DFT results

formula & symmetry & expt. & method & result \\
\hline
KPbIrH6 & P3m1 & - & r²SCAN & lattice constant a 5.106 Å; lattice constant c 5.273 Å \\
BaIrO3 & P63mc & BaIrO3 (9R, C2/m): density 8.84 g/cm³ (crystallographic density) & r²SCAN & lattice constant a 5.779 Å; lattice constant c 5.094 Å; density 8.513 g/cm³; mean distance to the nearest neighbour 2.189 Å; shortest distance between two atoms 2.023 Å \\